Computed values

At the ωB97X-D3(BJ) level, the reactant complex of the gas-phase ligand exchange MoH2Cp2 + Al(CH3)2Cl → MoHCp2Cl + AlH(CH3)2 (S = 0) shows a molar entropy at 298 K and 1 bar referenced to the isolated reactants of -202.3 J/(mol K), a length of the extra molybdenum-aluminum bond connecting the two reaction partners of 2.86 Å, a Mo-Al MBO (additional reactant–reactant bond) of 0.32 and a net Hirshfeld charge on the first reactant moiety of 0.44 e. According to HSE06 band edges on the r2SCAN+rVV10 line-up, a wurtzite-phase AlN(0001) layer between two rhodium (001) contacts held at the same potential (film thickness 8 cation planes, face-centered cubic rhodium strained in-plane to match the film, atomically sharp interfaces, single-domain state) (remark: this method missed its lab check) has a conduction-band offset from the electrode Fermi level (P away from the interface) of 3.39 eV, an electron barrier Φe at the interface with positive bound polarization charge of 3.33 eV, a p-type SBH (polarization away from the interface) of 2.28 eV and a hole barrier height for polarization directed toward the interface of 2.34 eV. According to LAK on r2SCAN geometries, an O atom (bonded to 2 In and 1 Ga; 2.57 Å from the defect) at interstitial H (charge +1; as a hydroxyl; nearest metals Zn at 2.4 Å, In at 2.6 Å, In at 2.7 Å, Zn at 2.9 Å and Zn at 3.0 Å) in amorphous InGaZnO4 generated with a cooling rate of 3 K/ps (remark: such values missed their lab check; a learned potential made the glass) has an oxygen-17 quadrupolar coupling C_Q of 5.47 MHz. According to rev-vdW-DF2//r2SCAN+rVV10, the reaction [C2H3O2]* + HfCl4 → Cl* + [C2H3O2]HfCl3* at a full inhibitor layer of acetic acid (bound by AcOH → C2H3O2* + ½ H2; 7.4 per nm²) on bare W(110) (1.48 nm² cell) (remark: not checked against measurements; an unconfirmed saddle) has a transition-state energy relative to the separated reactants of 2.16 eV and an Ea from the adsorbed state of 2.96 eV.